Calculated properties

With r2SCAN+rVV10, we obtain for triclinic C7H12Cl3NO4 (space group No. 2) a number of electrons in occupied 2p states per N atom of 3.9, a centre of gravity of the occupied N 2p states with respect to the top of the valence band of -6.61 eV, a number of electrons in occupied 3p states per Cl atom of 5.0 and a centre of gravity of the occupied Cl 3p states with respect to the top of the valence band of -2.35 eV.

With DFT-r2SCAN, we obtain for tetragonal Ge6Ir4Mg (space group No. 121) a Drude plasma frequency of 3.13 eV, a Fermi velocity vF (rms) of 7.26 ×10⁵ m/s, a ρλ of 37.2 ×10⁻¹⁶ Ω m², a smallest principal plasma frequency of 1.62 eV, a highest plasma frequency ωp in any direction of 3.66 eV and a ρλ along the most favorable axis of 27.1 ×10⁻¹⁶ Ω m².

Calculations on monoclinic Ag2Ba2In3 (space group No. 12) with DFT-r2SCAN yield a Ba 5d PDOS at EF (states/eV/Ba atom) of 0.70, an Ag 4d PDOS at EF (states/eV/Ag atom) of 0.059, an In 5s PDOS at EF (states/eV/In atom) of 0.066 and an In 5p PDOS at EF (states/eV/In atom) of 0.49.

Calculations on orthorhombic Au3SiY4 (space group No. 25) with DFT-r2SCAN yield an imaginary part of the interband dielectric function at 0.5 eV of 71, an imaginary part of the interband dielectric function at 0.75 eV of 36, an imaginary part of the interband dielectric function at 1 eV of 25, an imaginary part of the interband dielectric function at 1.25 eV of 25, an imaginary part of the interband dielectric function at 1.5 eV of 24 and an imaginary part of the interband dielectric function at 2 eV of 13.

Calculations on cubic CdSe4Zn3 (space group No. 215) with r2SCAN shifted to the HSE06 gap yield a long-wavelength refractive index of 2.47, an electronic contribution to the dielectric constant of 6.11, a RI at 589 nm of 2.76, a direct absorption onset at α = 1 μm⁻¹ of 2.13 eV, a theoretical excess of the optical onset over the energy gap of 0.02 eV and a direct absorption onset at α = 10 μm⁻¹ of 3.43 eV.

With r2SCAN+rVV10, we obtain for Rb2NaDyCl6 (space group Fm-3m) (remark: 4f levels left out) a theoretical electronic band gap of 5.75 eV.

Calculations on tetragonal BaInLa (space group No. 129) with DFT-r2SCAN yield a mean atomic volume of 41.0 Å³/atom.

Calculations on monoclinic B2Na2O5Zn (space group No. 15) with DFT-r2SCAN yield a me* at 7° from [101] of 0.45 m_0, an electron effective mass me* along the b direction of 0.56 m_0 and a me* at 19° from [10−1] of 0.59 m_0.

With DFT-r2SCAN, we obtain for RbK4Pu3O12 (space group Im-3m) a nearest-neighbour Pu–O distance of 1.82 angstrom, a nearest-neighbour Rb–O distance of 2.55 angstrom and a nearest-neighbour K–O distance of 3.09 angstrom.

With r2SCAN+U+rVV10, we obtain for monoclinic Ag2Br5Mn (space group No. 8) a net magnetization of 0.00 μB/atom.

With DFT-r2SCAN, we obtain for tetragonal Ag2Cu7 (space group No. 139) an imaginary part of the interband dielectric function at 0.5 eV of 24, an imaginary part of the interband dielectric function at 0.75 eV of 12, an imaginary part of the interband dielectric function at 1 eV of 4.2, an imaginary part of the interband dielectric function at 1.25 eV of 1.9, an imaginary part of the interband dielectric function at 1.5 eV of 1.6 and an imaginary part of the interband dielectric function at 2 eV of 6.3.

With r2SCAN+U, we obtain for orthorhombic BeNiO4Pd (space group No. 74) a mean Ni spin magnetic moment including the spin polarization it induces of 2 μB.

With DFT-r2SCAN, we obtain for tetragonal Bi3Pd12Zr (space group No. 123) a nearest-neighbour spacing d(Pd–Pd) of 2.80 angstrom, a nearest-neighbour Zr–Pd distance of 2.80 angstrom and a nearest-neighbour Pd–Bi distance of 2.88 angstrom.

With r2SCAN+rVV10, we obtain for triclinic C15H14N3O2Pd (space group No. 2) a number of electrons in occupied 2p states per N atom of 3.1, a centre of gravity of the occupied N 2p states with respect to the top of the valence band of -5.65 eV, a number of electrons in occupied 1s states per H atom of 0.7, a centre of gravity of the occupied H 1s states with respect to the top of the valence band of -6.19 eV, a number of electrons in occupied 4d states per Pd atom of 8.9 and a centre of gravity of the occupied Pd 4d states with respect to the top of the valence band of -1.80 eV.

With r2SCAN shifted to the HSE06 gap, we obtain for tetragonal AsClNbO5Rb (space group No. 129) a direct absorption onset at α = 1 μm⁻¹ of 5.00 eV, a theoretical excess of the optical onset over the energy gap of 0.19 eV, a direct absorption onset at α = 10 μm⁻¹ of 5.48 eV, a direct absorption coefficient at 589 nm of 0.00 per μm and a maximum theoretical PV efficiency for a 0.5-micrometer-thick absorber (direct absorption only) of 0.0 %.

Calculations on triclinic CrF6Si (space group No. 2) with r2SCAN+U yield a depth of the opposite-spin VBM below the overall VBM of 4.38 eV and an energy of the other spin channel's band edge above the conduction band minimum of 2.13 eV.